Computed values

clean monoclinic WO3(001), ordered monolayer of the carboxylic acid C8H8O2 (R-COOH → RCOO* + H*, R = benzyl, H* on a surface anion), molecules packed at 1.84 per nm², 1 to a cell by optB88-vdW on rev-vdW-DF2 geometries (remark: not checked against measurements; protons moved, so the layer isn't quite the equation's product) → reaction energy per molecule (from the uncoated surface and the gas, negative if favourable) -1.83 eV
the gas-phase ligand exchange Mo(CH2CHCH2)Cp(CO)2 + SiH(CH3)3 → MoHCp(CO)2 + Si(CH2CHCH2)(CH3)3 by PBE0-D3(BJ)//ωB97X-D3(BJ) (remark: not checked against measurements) → activation enthalpy at 298 K (from separated reactants, singlet path) 168.8 kJ/mol
elementary step Ti(CH3)Cl3(ads) + H(ads) → TiCl3(ads) + CH4(ads) on C54-TiSi2(131) (Si/Ti termination, axes a < b < c) by RPBE//rev-vdW-DF2 → activation barrier from the separately adsorbed reactants 0.64 eV
GaN, boron-beryllium pair (B_Ga–Be_Ga), net magnetization 1 μB (q = 0), 0 μB (q = -1) by HSE06 (remark: the pair isn't bound at some charges) → mass-weighted displacement ΔQ between the charge states (0/-1) 2.70 amu^½ Å, largest displacement of an atom between the charge states (0/-1) 0.47 Å
H-decorated V_O near the interface between the (001) face of monoclinic HfO2 and amorphous SiO2, 0.2 Å from interface 1, on the monoclinic HfO2 side by HISS (remark: one site in one model; a metastable level in HSE06; the passivant doesn't stay bonded at the defect; the defect moves or rebonds away from this site; includes a wider rearrangement of the stack; its depth differs with its charge; the same calculation in HSE06 missed its lab check) → transition level above valence band of monoclinic HfO2 (+2/+1) 2.88 eV
Ni(CO)4 adsorbed on Al/Ni-terminated NiAl(110) precovered with 4.3 C2H5 per nm², 0.94 nm² cell by optB88-vdW//rev-vdW-DF2 (remark: the same calculation in rev-vdW-DF2 missed its lab check on clean surfaces; the layer rearranges into a higher form than its reference, and a lower one may exist) → adsorption energy (negative if bound) -0.85 eV, change in adsorption energy from the clean surface (positive if weaker) 0.81 eV
amorphous In-Ga-Zn oxide (In:Ga:Zn = 1:1:2), Zn atom (bonded to 4 O; to 3 O without the defect; 3.65 Å from the defect) at an O vacancy (charge +2; the missing O was bonded to 4 Zn; nearest metals Zn at 2.2 Å, Zn at 2.5 Å, Zn at 2.6 Å, Ga at 3.3 Å and Ga at 3.6 Å) by LAK on r2SCAN geometries (remark: such values missed their lab check; a learned potential made the glass; the sign means little, as η is near 1) → quadrupole coupling C_Q of ⁶⁷Zn 32.9 MHz
chlorinated monoclinic HfO2(-111), with 2.3 terminal Cl and 6.9 bridging Cl per nm², recoil ejection of O from the surface, kick 50° from the outward normal at a random open azimuth to the O atom, which has 3 O-Hf bonds to the surface and lies 2.20 Å below the highest atom, 1.31 nm² cell at 0 K, one trajectory after a recoil of 14.02 eV by r2SCAN molecular dynamics (remark: may be off, as the trajectory didn't conserve energy well) → kinetic energy of the O along the normal (at 91.66 fs) 0.80 eV, kinetic energy of the O along the normal (at 111.91 fs) 0.50 eV, kinetic energy of the O along the normal (at 131.94 fs) 0.52 eV, kinetic energy of the O along the normal (at 152.13 fs) 0.51 eV
amorphous indium gallium zinc oxide with an atomic ratio of In:Ga:Zn = 2:3:1, O atom (neighbours Ga at 1.87 Å (which has 4 O), In at 2.20 Å (6 O), Zn at 2.22 Å (5 O), In at 2.24 Å (6 O)), non-defective cell, melt-quench realization 7 by r2SCAN ΔSCF (remark: not checked against measurements; a learned potential made the glass) → core-level O 1s binding-energy shift (relative to its element's mean in the defect-free film) -0.12 eV
amorphous Si2N2O terminated with 1.7 NH2, 3.4 OH and 3.4 NH groups per nm², etch step (*N)(*O)2Si(OH) + H2O(g) + H2O(g) → (*O)2Si(OH)2 + *NH + H2O(g) (H2O breaking the Si-N back bond, with a second H2O as the proton's relay), Si site with initial Si-O bond lengths of 1.62, 1.63 and 1.63 Å and Si-N of 1.71 Å, cleavage of the 1.71 Å bond, 1.18 nm² surface cell by r2SCAN+rVV10 (remark: one patch of a glass that a learned potential made; one site of one small amorphous model; the surface is metastable, as it has a lower form) → zero-point correction to the activation barrier (from the adsorbed state) -0.10 eV, zero-point correction to the transition-state energy (relative to the separated reactants) 0.13 eV, zero-point correction to the co-adsorption energy of both molecules before reaction 0.22 eV
theta-Al2O3, gallium-vacancy pair (Ga_Al–V_O), charge -1, spin 1/2, on the Al site with 4 O at a mean 1.77 Å and the O site with 3 Al at a mean 1.79 Å, about C1 symmetry, nucleus: O with 2 Al at 1.80 to 1.84 Å and 1 Ga at 1.91 Å, 4.36 Å from the atom with the most spin by HSE06 → net p spin on the atom (in its PAW sphere) 0.028 electrons
an O vacancy in amorphous Al-Sn-Zn oxide (Al:Sn:Zn = 1:2:4), mean over sites by HSE06 (relaxed in HSE06) + transition-state theory with r2SCAN prefactors (remark: a learned potential made the glass; not checked against measurements) → log10 of the lowest-barrier hop's rate per second (charge +2, the vacancy moves, at 100 °C) 4.3, log10 of the lowest-barrier hop's rate per second (charge +2, the vacancy moves, at 250 °C) 6.8, log10 of the lowest-barrier hop's rate per second (charge +2, the vacancy moves, at 400 °C) 8.2
a single Si adatom on Rh(110) by PBEsol → distance to the nearest Rh atom (at the easiest hop's saddle) 2.23 Å, height above the clean surface's outermost atom (at the easiest hop's saddle) 0.88 Å, Bader charge (at the easiest hop's saddle) 0.93 e, magnitude of its Hirshfeld spin moment (at the easiest hop's saddle) 0.00 μB
amorphous Ga2O3, O atom (bonded to 3 Ga at 1.87 to 1.93 Å) (the 3rd highest in coupling of 3 such), defect-free, quenched sample 8 by LAK on r2SCAN geometries (remark: such values missed their lab check; a learned potential made the glass) → quadrupole coupling C_Q of ¹⁷O 2.15 MHz
otherwise H-covered Si(110), band of the Si-H stretch of SiH bonded to three Si (4 modes per cell) at the reacting site after the step SnCl4(g) → SnCl3* + Cl* (at two bonded surface atoms (bare Si and bare Si)), 1.3 nm² cell by rev-vdW-DF2 (remark: the product may have lower forms) → harmonic wavenumber (intensity-weighted mean) 2108 cm-1
an extra Ag atom in amorphous AlN, charge -1, Fermi level at mid-gap, mean over cells' lowest sites by DD-PBE0 on r2SCAN geometries (remark: not checked against measurements; a learned potential made the glass) → solution energy (against a free Ag atom) 0.72 eV
amorphous In-Ga oxide (In:Ga = 1:2), O atom (bonded to 2 In and 1 Ga at 1.89 to 2.19 Å), defect-free, quenched sample 5 by r2SCAN with semicore states (remark: such values missed their lab check; a learned potential made the glass) → quadrupole coupling C_Q of ¹⁷O 3.81 MHz
(100)-oriented Si0.5Ge0.5 in the 2×1 dimer reconstruction with one chemisorbed Cl at every dimer atom, N atom (bonded to 3 H, and to Si of the surface; donating 2 H bonds to Cl) of intact adsorbed NH3, coverage = 0.82/nm2 by HSE06 ΔSCF on r2SCAN+rVV10 geometries (remark: one random arrangement of the alloy) → core-level N 1s binding energy (from the vacuum level of the adsorbate-free surface, calibrated to one measured line) 405.66 eV
gaseous SiF4(NMe3), name: tetrafluoro(trimethylamine)silicon by binary-encounter-Bethe (BEB) theory on Hartree-Fock orbitals with an ωB97M-V threshold (remark: this method missed its lab check) → peak total electron-impact ionization cross section 15.0 Å²
polar orthorhombic (Pca21) ZrO2 with Al on 6.25% of the cation sites and W on 3.12% of the cation sites, stress-free, one quasi-random Zr29Al2WO64 cell, uniform polarization reversal with oxygen crossing the cation planes, through Pbcm by PBEsol (remark: not checked against measurements) → switching barrier 136.6 meV per formula unit, energy of the reversed state relative to the start, with the dopants left in place 7.5 meV per formula unit, spontaneous polarization (half the charge switched along c) 78.7 μC/cm²
rutile TiO2 (P4_2/mnm, #136), vanadium substitutional on titanium, charge 0, spin 1/2, about C2v symmetry, nucleus: O with 2 Ti at 1.90 to 1.98 Å and 1 V at 1.96 Å, 1.96 Å from the atom with the most spin, mean of 4 alike by r2SCAN on HSE06 geometries (remark: its structure isn't quite that of the measured centre; in a test radical the isotropic part was over 25% off the all-electron value) → isotropic ¹⁷O hyperfine coupling a 1.18 MHz, axial ¹⁷O hyperfine coupling b (A∥ = a + 2b) -3.60 MHz
rutile GeO2, copper substitutional on germanium (Cu_Ge), net magnetization 4 μB (q = +1), 3 μB (q = 0) by DD-r2SCAN (remark: from an extrapolated curve; such values missed their lab check) → relaxation energy (charge +1, from the geometry of charge 0) 1.19 eV, Huang Rhys factor (charge +1, from the geometry of charge 0) 27
SiCl4 on Si-terminated TaSi2(10-12) with 17.7 Ta atoms per nm² preadsorbed, 1.53 nm² surface supercell by rev-vdW-DF2 (remark: the surface itself rearranges; an adsorbed state may be short-lived; it may split as it lands; the layer has a lower arrangement that the search missed) → shortest bond from adsorbate Cl to surface Ta 2.60 Å, longest Cl-Si bond length within the adsorbate 2.15 Å
SnS-type monolayer SiGeS2 with Si and S in the upper half and Ge and S in the lower half, polar distortion turned 90° onto the zigzag axis, polar-phase cell by r2SCAN (remark: not checked against measurements; the gap closes away from the polar form, so it's sensitive to the k-mesh) → energy relative to the polar form 1284.99 meV per 4-atom cell
pre-reactive complex in the gas-phase reaction of MoBr4 with HN(CH3)2 forming Mo(N(CH3)2)Br3 and HBr, 2S+1 = 3 by PBE0-D3(BJ)//ωB97X-D3(BJ) (remark: not checked against measurements) → enthalpy at 298 K relative to the separated reactants -110.7 kJ/mol
polar orthorhombic (Pca21) HfO2 with Y on 12.5% of the cation sites and compensating vacancies on 3.12% of the O sites, with the dopants clustered on neighbouring sites, stress-free, Hf28Y4O62 cell, uniform polarization reversal through the tetragonal structure by r2SCAN (remark: not checked against measurements) → switching barrier 37.1 meV per formula unit, energy of the reversed state relative to the start, with the dopants left in place 16.5 meV per formula unit
rutile SnO2, calcium substitutional on tin (Ca_Sn), charge -1, spin 1/2, about Cs symmetry, nucleus: O with 3 Sn at 2.07 to 2.10 Å, 2.84 Å from the atom with the most spin, mean of 2 alike by HSE06 → isotropic ¹⁷O hyperfine coupling a -2.56 MHz, axial ¹⁷O hyperfine coupling b (A∥ = a + 2b) -4.18 MHz, quadrupole coupling eQVzz/h of ¹⁷O 6.36 MHz, field-gradient asymmetry η 0.17, net spin on the atom (in its Voronoi cell) 0.021 electrons, net s spin on the atom (in its PAW sphere) 0.001 electrons
intermediate in the gas-phase exchange of ligands between TaHCl4 and BH3 to give TaH2Cl3 and BH2Cl, total spin 0, having both the existing and the new bonds by ωB97X-D3(BJ) → B-Cl distance (bond that the reaction forms) 1.85 Å, B-Cl Mayer bond order (bond that the reaction forms) 0.93
Ru2Al3 (I4/mmm, #139), chromium diffusing by the vacancy mechanism, replacing aluminum, with an aluminum-site vacancy as its partner by optB86b-vdW on r2SCAN geometries (remark: the same calculation in r2SCAN missed its lab check; an upper bound) → activation energy of diffusion at a fixed vacancy concentration 0.56 eV
pristine TiN (100) facet, N atom (in C9H24N3Zr; bonded to 2 C and Zr, and to Ti of the surface; one of 2 alike) of the adsorbed product of the step Zr(NEtMe)4 → Zr(NEtMe)3* + NEtMe*, coverage = 0.86/nm2 by r2SCAN ΔSCF on r2SCAN+rVV10 geometries (remark: its lab check passed, but had no case like this; the product may have lower forms) → initial-state part of the N 1s shift (relative to the substrate's own line) 0.82 eV
amorphous oxide of In and Zn in the atomic ratio 1:2, In atom (bonded to 4 O; to 5 O without the defect; 2.13 Å from the defect) at an O vacancy (charge 0; the missing O was bonded to 2 In and 1 Zn; nearest metals In at 1.6 Å, Zn at 1.6 Å, In at 2.1 Å, Zn at 2.9 Å and Zn at 3.2 Å) by r2SCAN (remark: such values missed their lab check, which had only other elements; a learned potential made the glass) → quadrupole coupling C_Q of ¹¹⁵In 236 MHz, field-gradient asymmetry η 0.54
bare tetragonal SrTiO3(001), TiO2-ended, ordered monolayer of C6H6O (R-OH → RO* + H*, R = phenyl, H* on a surface anion), molecules packed at 4.95 per nm², 3 to a cell by optB88-vdW on rev-vdW-DF2 geometries (remark: not checked against measurements) → reaction energy per molecule (from the uncoated surface and the gas, negative if favourable) -1.84 eV